First-principles data

When a free-standing (-111) film of 6 cation layers cut from monoclinic (P21/c) HfO2 (with 2 H2O taken up on each face, doped with 1 Al for Hf and 1 interstitial H per 44 Å² cell, dopants in the middle layers) is calculated with one-shot HSE06 on r2SCAN+rVV10 orbitals and geometries (remark: not checked against measurements), the energy of solution of aluminum from corundum and H2O, forming monoclinic HfO2 is 1.207 eV per Al.